Computed values

MnFeSn4 (I422, No. 97) by r2SCAN+rVV10 => magnetization M 0.0 μB/atom